Computed values

Calculations on HfAs$_2$ (space group No. 62) with r2SCAN+rVV10 yield a net moment of 0.00 μB per atom.